Calculated properties

crystal & space group & case & theory & remark & result \\
\hline
amorphous In2O3 & - & In atom (neighbours O at 2.08, 2.10, 2.16 and 2.20 Å; H at 1.88 Å; nearest metal In at 3.23 Å; 1.88 Å from the defect) at an O vacancy holding one H (charge +1; as H on metal; the missing O was bonded to 3 In; nearest metals In at 2.1 Å, In at 2.2 Å, In at 2.3 Å, In at 3.1 Å and In at 3.2 Å) & LAK ΔSCF on r²SCAN geometries & not checked against measurements; a learned potential made the glass; without the cell's charged background, about 0.2 eV higher per unit of positive charge & In 3d BE shift vs. mean In BE of the defect-free film 0.03 eV \\
a-InGaZnO (In:Ga:Zn = 1:3:6) & - & In atom (neighbours O at 2.06, 2.09, 2.11, 2.16 and 2.18 Å; nearest metal Zn at 3.07 Å), defect-free, melt-quenched sample 8 & HSE06 ΔSCF on r²SCAN geometries & not checked against measurements; a learned potential made the glass & In 3d BE shift vs. mean In BE of the defect-free film 0.07 eV \\
diamond-cubic germanium & Fd$\bar{3}$m & pair made of indium at a substitutional site and antimony at a substitutional site, at the measured lattice, charge 0, atom: In with 3 Ge at 2.54 Å and 1 Sb at 2.74 Å, part of the defect & HSE06 ΔSCF on r²SCAN geometries & such values missed their lab check, which had only other elements; one k-point can split like atoms by about 0.3 eV & In 3d core-level binding energy shift relative to substitutional In on the Ge site in charge state -1 0.45 eV \\
a-InGaZnO (In:Ga:Zn = 10:1:1) & - & In atom (with a share of the trapped electrons; neighbours O at 2.13, 2.14, 2.15 and 2.33 Å; nearest metal In at 2.74 Å; 4.39 Å from the defect) at interstitial H (charge -1; as a hydroxyl; nearest metals Ga at 2.4 Å, In at 2.6 Å, In at 2.7 Å, In at 2.7 Å and In at 3.2 Å) & LAK ΔSCF on r²SCAN geometries & not checked against measurements; a learned potential made the glass; metals trap two of the electrons, and in HSE06 such forms are almost never as stable as charge +1; includes a lasting rearrangement of the glass; without the cell's charged background, about 0.2 eV higher per unit of positive charge & In 3d BE shift vs. mean In BE of the defect-free film -0.35 eV \\
a-SiO$_{2}$ on a-InGaZnO$_{4}$ (model 2) & - & In atom (bonded to 6 O at 2.11 to 2.48 Å; 3.6 Å from the defect's centre; 0.3 Å into the amorphous InGaZnO4 from the interface) at an O vacancy with added H (charge +3; 0.6 Å into the amorphous InGaZnO4 from the interface) in a stack & PBEsol ΔSCF on HSE06 geometries & atoms' shifts narrowly missed their lab check; one small model of the interface; includes a wider rearrangement of the stack; atoms move off their sites; the passivant doesn't stay bonded at the defect; a final state kept from drawing electrons into an empty level & In 3d chemical shift relative to the same atom in the absence of the defect 1.09 eV; initial-state contribution to the In 3d core-level shift relative to the same atom without the defect 1.23 eV; final-state (screening) contribution to the In 3d binding energy shift relative to the same atom in the defect-free structure -0.14 eV \\
amorphous In-Ga-Zn oxide (In:Ga:Zn = 4:1:1) & - & In atom (neighbours O at 2.07, 2.11, 2.18 and 2.21 Å; H at 1.98 Å; nearest metal In at 3.26 Å; 1.98 Å from the defect) at an O vacancy holding one H (charge -1; as H on metal; the missing O was bonded to 4 In; nearest metals In at 1.8 Å, In at 2.1 Å, In at 2.5 Å, In at 2.5 Å and Ga at 3.4 Å) & r²SCAN ΔSCF & not checked against measurements; a learned potential made the glass; it may ionize in a larger cell; metals trap two of the electrons, and in HSE06 such forms are almost never as stable as charge +1; without the cell's charged background, about 0.2 eV higher per unit of positive charge & In 3d BE shift vs. mean In BE of the defect-free film 0.25 eV \\
amorphous InGaZnO$_{4}$ with an amorphous Al$_{2}$O$_{3}$ overlayer & - & In atom (bonded to 4 O at 2.07 to 2.31 Å and 1 S at 2.46 Å; bonded to the added S; 1.2 Å into the amorphous InGaZnO4 from the interface) at an O vacancy with added S (charge 0; 0.3 Å into the amorphous Al2O3 from the interface) in a stack & PBEsol ΔSCF on HSE06 geometries & atoms' shifts narrowly missed their lab check; one small model of the interface; includes a wider rearrangement of the stack & In 3d chemical shift relative to the same atom in the absence of the defect -0.15 eV; initial-state contribution to the In 3d core-level shift relative to the same atom without the defect 0.02 eV; final-state (screening) contribution to the In 3d binding energy shift relative to the same atom in the defect-free structure -0.17 eV \\
amorphous In-Ga-Zn oxide (In:Ga:Zn = 2:1:2) & - & In atom (with a share of the trapped electrons; neighbours O at 2.09, 2.12, 2.19 and 2.22 Å; nearest metal In at 2.87 Å; 4.29 Å from the defect) at interstitial H (charge -1; as a hydroxyl; nearest metals Zn at 2.5 Å, In at 2.8 Å, In at 3.0 Å, In at 3.1 Å and Zn at 3.2 Å) & r²SCAN ΔSCF & not checked against measurements; a learned potential made the glass; metals trap two of the electrons, and in HSE06 such forms are almost never as stable as charge +1; without the cell's charged background, about 0.2 eV higher per unit of positive charge & In 3d BE shift vs. mean In BE of the defect-free film -0.46 eV \\
amorphous ternary oxide containing indium and zinc in a mole ratio of 5 to 1 & - & nearest metal to an H on metal at an O vacancy holding one H (charge +1) & HSE06 ΔSCF on r²SCAN geometries & not checked against measurements; a learned potential made the glass; without the cell's charged background, about 0.2 eV higher per unit of positive charge; some sites include a lasting rearrangement of the glass & ΔE$_{B}$(In 3d) relative to the In average in the defect-free film (mean of 14 sites where the atom is In) 0.26 eV; lower end of the range of In 3d binding-energy shifts ΔE$_{b}$ at 14 In sites (zero at the In mean of the film without defects) -0.25 eV; shift in In 3d core-electron binding energy (ΔCEBE) from the In average of the film without defects, maximum of 14 indium sites 0.48 eV; In 3d core-level shift (CLS) from the mean In 3d binding energy of the defect-free film, averaged over the 7 sites with 4 O and 1 H nearest neighbours 0.37 eV; In 3d core-level shift (CLS) from the mean In 3d binding energy of the defect-free film, averaged over the 6 sites with 5 O and 1 H nearest neighbours 0.10 eV; ΔE$_{B}$(Zn 2p) relative to the Zn average in the defect-free film (mean of 7 sites where the atom is Zn) 0.43 eV \\
amorphous In-Ga-Zn oxide (In:Ga:Zn = 5:1:6) & - & In atom (with a share of the trapped electrons; neighbours O at 2.14, 2.21 and 2.25 Å; nearest metal Zn at 2.72 Å; 1.44 Å from the defect) at an O vacancy with one H 2.1 Å away (charge -1; as H on metal; the missing O was bonded to 2 In and 2 Zn; the metals nearest to the vacant site are In at 1.4 Å, Zn at 2.2 Å, Zn at 2.6 Å, Zn at 2.7 Å and In at 2.7 Å) & LAK ΔSCF on r²SCAN geometries & not checked against measurements; a learned potential made the glass; the structure isn't a minimum in HSE06; it may ionize in a larger cell; metals trap two of the electrons, and in HSE06 such forms are almost never as stable as charge +1; without the cell's charged background, about 0.2 eV higher per unit of positive charge & In 3d BE shift vs. mean In BE of the defect-free film -0.47 eV \\
amorphous ternary oxide containing indium and gallium in a mole ratio of 1 to 1 & - & In atom (with a share of the trapped electrons; neighbours O at 2.15, 2.15, 2.16 and 2.32 Å; nearest metal Ga at 2.96 Å; 1.74 Å from the defect) at an O vacancy (charge 0; the missing O was bonded to 3 In and 1 Ga; nearest metals In at 1.7 Å, Ga at 1.8 Å, In at 2.2 Å, In at 2.6 Å and Ga at 3.0 Å) & HSE06 ΔSCF on r²SCAN geometries & not checked against measurements; a learned potential made the glass & In 3d BE shift vs. mean In BE of the defect-free film -0.92 eV \\
amorphous In-Ga oxide (In:Ga = 3:1) & - & In atom (with a share of the trapped electrons; neighbours O at 2.11, 2.21, 2.23 and 2.24 Å; nearest metal In at 2.81 Å; 2.28 Å from the defect) at an O vacancy holding one H (charge -1; as H on metal; the missing O was bonded to 4 In; nearest metals In at 2.0 Å, In at 2.3 Å, In at 2.3 Å, In at 2.3 Å and In at 3.6 Å) & LAK ΔSCF on r²SCAN geometries & not checked against measurements; a learned potential made the glass; it may ionize in a larger cell; metals trap two of the electrons, and in HSE06 such forms are almost never as stable as charge +1; without the cell's charged background, about 0.2 eV higher per unit of positive charge & In 3d BE shift vs. mean In BE of the defect-free film -0.63 eV \\
amorphous InGaZnO$_{4}$ with an amorphous HfO$_{2}$ overlayer & - & In atom (bonded to 4 O at 2.03 to 2.12 Å; 3.4 Å from the defect's centre; 5.6 Å into the amorphous InGaZnO4 from the other interface) at an O vacancy (charge +2; 6.3 Å into the amorphous InGaZnO4 from the interface) in a stack & PBEsol ΔSCF on HSE06 geometries & atoms' shifts narrowly missed their lab check; one small model of the interface; includes a wider rearrangement of the stack; atoms move off their sites & In 3d chemical shift from the average binding energy in the bulk-like region of the amorphous InGaZnO$_{4}$ in the absence of the defect 0.85 eV; initial-state In 3d CLS vs. the mean line of the defect-free a-InGaZnO$_{4}$ interior 0.96 eV; final-state term in ΔE$_{B}$(In 3d), taking the interior mean of the defect-free amorphous InGaZnO$_{4}$ as zero -0.11 eV \\
amorphous In-Ga-Zn oxide (In:Ga:Zn = 2:1:1) & - & nearest metal to an H on metal at an O vacancy holding two H (charge 0) & HSE06 ΔSCF on r²SCAN geometries & not checked against measurements; a learned potential made the glass; some sites include a lasting rearrangement of the glass & ΔE$_{B}$(In 3d) relative to the In average in the defect-free film (mean of 8 sites where the atom is In) 0.21 eV; lower end of the range of In 3d binding-energy shifts ΔE$_{b}$ at 8 In sites (zero at the In mean of the film without defects) -0.14 eV \\
a-InGaZnO (In:Ga:Zn = 1:4:1) & - & In atom (with a share of the trapped electrons; neighbours O at 2.22, 2.31, 2.32 and 2.45 Å; nearest metal In at 2.84 Å; 3.53 Å from the defect) at interstitial H (charge -1; as a hydroxyl; nearest metals Zn at 2.7 Å, In at 2.7 Å, In at 3.1 Å, Zn at 3.2 Å and Ga at 3.3 Å) & HSE06 ΔSCF on r²SCAN geometries & not checked against measurements; a learned potential made the glass; metals trap two of the electrons, and in HSE06 such forms are almost never as stable as charge +1; without the cell's charged background, about 0.2 eV higher per unit of positive charge & In 3d BE shift vs. mean In BE of the defect-free film -0.15 eV \\
amorphous ternary oxide containing indium and zinc in a mole ratio of 2 to 1 & - & In atom (with a share of the trapped electrons; neighbours O at 2.13, 2.27, 2.28, 2.34 and 2.43 Å; nearest metal In at 2.88 Å; 1.66 Å from the defect) at an O vacancy (charge 0; the missing O was bonded to 3 In; nearest metals In at 1.3 Å, In at 1.7 Å, In at 3.4 Å, Zn at 3.5 Å and In at 3.5 Å) & HSE06 ΔSCF on r²SCAN geometries & not checked against measurements; a learned potential made the glass; the structure isn't a minimum in HSE06; it may ionize in a larger cell; includes a lasting rearrangement of the glass & In 3d BE shift vs. mean In BE of the defect-free film -0.68 eV \\